First-principles data

DFT (LDA) gives W7Nb (P-4m2) (+1.6% uniaxial strain along [100], other dimensions held) (remark: doubtful) a density of states N(E) averaged over approximately EF ± 0.2 eV of 0.459 states/eV per atom.
WC gives TiS2 (P-3m1) (+2.25% uniaxial strain along [11-20], other dimensions held) (remark: doubtful) a density of states N(E) averaged over approximately EF ± 0.2 eV of 0.176 states/eV per atom.
DFT-r2SCAN gives monoclinic Fe2PtNi (P2/m, monoclinic) (+3% [010] uniaxial strain) a density of states N(E) averaged over approximately EF ± 0.2 eV of 0.850 states/eV per atom, a spin polarisation of the electronic states near the Fermi level of -66.96 % and a highest spin moment of any atom of 3.063 μ_B.
PBEsol+D3 predicts that trigonal GaBNP (P3m1, trigonal) has a density of states N(E) averaged over approximately EF ± 0.2 eV of 0.216 states/eV per atom.
MS2 gives trigonal Ti2NbCN2 (P3m1, trigonal) a density of states N(E) averaged over approximately EF ± 0.2 eV of 0.367 states/eV per atom.
DFT (LDA) gives InAu2Sb3 (P3m1) (at 1.5 GPa) a density of states N(E) averaged over approximately EF ± 0.2 eV of 0.509 states/eV per atom.
DFT (LDA) predicts that trigonal Cd3SSe2 (P-3m1, trigonal) (remark: doubtful) has a density of states N(E) averaged over approximately EF ± 0.2 eV of 0.185 states/eV per atom.
DFT-PBEsol gives Ca2CdSb (Amm2) (on the lattice of Ca2GaSb) a density of states N(E) averaged over approximately EF ± 0.2 eV of 0.277 states/eV per atom and a mean magnitude of the group velocity on the Fermi surface of 4.602 10⁵ m/s.
DFT-r2SCAN predicts that tetragonal Zr2Fe (I4/mcm, tetragonal) (+1% [100] uniaxial strain) has a density of states N(E) averaged over approximately EF ± 0.2 eV of 0.880 states/eV per atom, an E(ε) − E(0) of 0.439 meV atom⁻¹ and a uniaxial stress σ (positive in tension) of 0.718 GPa.
DFT-r2SCAN gives cubic Ti (Im-3m, cubic) a density of states N(E) averaged over approximately EF ± 0.2 eV of 2.211 states/eV per atom and a mean magnitude of the group velocity on the Fermi surface of 2.960 10⁵ m/s.
DFT-PBE predicts that tetragonal Ag3Pd3Sb2 (I-4m2, tetragonal) has a density of states N(E) averaged over approximately EF ± 0.2 eV of 0.485 states/eV per atom.
DFT (LDA) predicts that CuPdNiSn (F-43m) has a density of states N(E) averaged over approximately EF ± 0.2 eV of 0.498 states/eV per atom and a mean magnitude of the group velocity on the Fermi surface of 7.013 10⁵ m/s.